Crystal; Space group; Functional; Result
RuCo2Si6; P-3m1, trigonal; PET-OMat-S (machine-learned potential); "shear modulus (Hill average) 52.88 GPa; Young's modulus (Hill average) 142.3 GPa; elastic constant C11 211.8 GPa; elastic constant C12 103.6 GPa; elastic constant C13 131.5 GPa; elastic constant C33 228.3 GPa"
delta′-NbN; P63/mmc; DFT-PBEsol; "density of states within about 0.2 eV of the Fermi level 0.201 states/eV per atom; mean Fermi velocity 4.771 10⁵ m/s; energy relative to the wurtzite structure -439.1 meV/atom"